RbZnF3 (rubidium zinc fluoride) (space group Pm-3m, No. 221), lattice parameters set to RbCdF3 values; LDA+U; min. optical phonon freq. at Γ (imag. as negative) -144.5 cm^-1; direction-averaged optical dielectric constant 2.461; n_avg (long-wavelength limit, mean over directions) 1.569; extraordinary minus ordinary refractive index 0.000
AgHF2 (silver bifluoride) (space group R-3m, No. 166); SevenNet-l3i5 (machine-learned potential); min. optical phonon freq. at Γ (imag. as negative) 78.67 cm^-1